{"formula": "ordered Sr0.25Ca0.75MgSi2O6", "sg": "P2, #3", "xc": "r²SCAN", "EFG Vzz (Sr) [×10²¹ V/m²]": 9.52, "quadrupole asymmetry parameter for strontium": 0.37, "absolute value of eQV_zz/h at the strontium nucleus [MHz]": 70.2, "position of the highest-frequency peak in the strontium NQR spectrum [MHz]": 11.6}